compound  theory  remark  result
interstitial H2 molecule in 1:1:2 amorphous In-Ga-Zn oxide (ratio In:Ga:Zn)  DFT (r2SCAN)  a learned potential made the glass; not checked against measurements  SD of min. single-hop barrier over void-adjacent sites (H2 → metal-bound H + OH, charge 0) 0.09 eV; site-to-site standard deviation of the lowest activation energy for a single H2 hop (sites beside voids, charge 0) 0.45 eV
surface reaction between IrCl3* and Si(CH3)3* giving IrCl2* and SiCl(CH3)3* on iridium (111)  harmonic transition-state theory on optB88-vdW//rev-vdW-DF2  the same calculation in rev-vdW-DF2 missed its lab check on barriers  common logarithm of the rate constant of the forward reaction in s⁻¹ per site, at 200 °C and unit coverages -2.3; common logarithm of the rate constant of the forward reaction in s⁻¹ per site, at 300 °C and unit coverages 0.4; common logarithm of the rate constant of the forward reaction in s⁻¹ per site, at 400 °C and unit coverages 2.3